formula, functional, work of separation (WoS) [J/m^2], d_min (film–substrate) [Å], dipole-induced potential shift at the interface [eV]
CuInSe2(101) with a MgPSe3(0001) overlayer, r2SCAN+rVV10, 0.179, 3.39, -0.0381
Li2S(110) with an InP(110) overlayer, r2SCAN+rVV10, 1.19, 2.48, 1.04